DFT results

* gallium(III) phosphide (GaP), Si-N pair (Si(Ga)–N(P)), in its lowest form at each charge: HSE06 (remark: a charge isn't stable at this strain; not checked against measurements) defect level E(0/-1) − E_v in the most stable orientation, uniaxially stressed along [110] to +1% strain 1.683 eV